Simulation summary

Task: estimate the DFT (LDA) result for GeMg₂O₆Si [C2/m].
Answer: ΔHf -2.73 eV/atom

Q: What does DFT (LDA) give for As₂Mn₂S₃Se₅ [P1] (remark: doubtful: it includes the strain energy of another functional's geometry)?
A: The ΔHf is -0.30 eV/atom.

Q: What does DFT (r2SCAN) give for C₂Ge₂Si₃Sn [P3m1]?
A: The ΔHf is 0.42 eV/atom.

Task: estimate the rMS-RPBEl result for a sheet of MoS₆WZr [Cm] (1L) (remark: doubtful: it includes the strain energy of another functional's geometry).
Answer: ΔHf -0.87 eV/atom

Q: What does PET-OMAD-S (machine-learned potential) give for Rb5Hg19 [I4/m]?
A: The ΔHf is -0.21 eV/atom.

Task: estimate the DFT (LDA) result for Cu₃Ga₂Y₂ [C2/m].
Answer: ΔHf -0.43 eV/atom

Task: estimate the DFT (r2SCAN) result for Bi₄CdK₄Sr₃ [I4̄2m].
Answer: ΔHf -0.75 eV/atom

Q: What does DFT (r2SCAN) give for Al₄Co₂Ni₃Ti [P4mm]?
A: The ΔHf is -0.56 eV/atom.

Q: What does DFT (LDA) give for ordered Cd₀.₅Zn₀.₅S [I4̄2d] (remark: doubtful: it includes the strain energy of another functional's geometry)?
A: The ΔHf is -0.76 eV/atom.

Q: What does SevenNet-0 (machine-learned potential) give for Cu₆Zn [R3̄]?
A: The ΔHf is -0.03 eV/atom.

Task: estimate the DFT (r2SCAN) result for Fe₃Ni₃Pd₂Pt₂ [P4mm] (remark: doubtful: it includes the strain energy of another functional's geometry).
Answer: ΔHf -0.10 eV/atom

Q: What does PET-MAD-S 1.6+D3(BJ) (machine-learned potential) give for SrCaIn2Al2Te8 [P422]?
A: The ΔHf is -0.93 eV/atom.

Q: What does DFT (r2SCAN) give for ordered VSe₀.₂₅S₀.₇₅ [Pm]?
A: The ΔHf is -0.93 eV/atom.

Task: estimate the vdW-DF2 result for AsB₄P₂Sb [R3m] (remark: doubtful: it includes the strain energy of another functional's geometry).
Answer: ΔHf 0.07 eV/atom

Task: estimate the PET-OMAD-S (machine-learned potential) result for NbAu8 [I4/mmm].
Answer: ΔHf 0.00 eV/atom

Task: estimate the HSE06+D3(BJ) result for a sheet of S₃SeSnTi [Cm] (1L) (remark: doubtful: it includes the strain energy of another functional's geometry).
Answer: ΔHf -0.83 eV/atom

Task: estimate the MACE-MPA-0 (machine-learned potential) result for Cu₄Fe₃GaS₈ [C2] (remark: not the ground state).
Answer: ΔHf -0.36 eV/atom

Task: estimate the hybrid DFT (HSE06) result for AlFeHfRh [F4̄3m] (remark: doubtful: it includes the strain energy of another functional's geometry).
Answer: ΔHf -0.67 eV/atom

Q: What does r2SCAN+SOC give for Cu₂HfSe₃ [C2/m] (remark: doubtful: it includes the strain energy of another functional's geometry)?
A: The ΔHf is -0.85 eV/atom.

Task: estimate the DFT (r2SCAN) result for Cl₈KPbRb₂Sn [P1̄].
Answer: ΔHf -1.64 eV/atom

Task: estimate the r2SCAN+SOC result for La2Pd2Au3 [C2/m].
Answer: ΔHf -0.84 eV/atom

Task: estimate the hybrid DFT (HSE06) result for AuBaIn₃ [I4mm] (remark: doubtful: it includes the strain energy of another functional's geometry).
Answer: ΔHf -0.55 eV/atom

Q: What does GAM give for BaSi₃Sr [Amm2] (remark: doubtful: it includes the strain energy of another functional's geometry)?
A: The ΔHf is -0.07 eV/atom.

Q: What does WC give for HfP₂Y [R3̄m] (remark: doubtful: it includes the strain energy of another functional's geometry)?
A: The ΔHf is -1.56 eV/atom.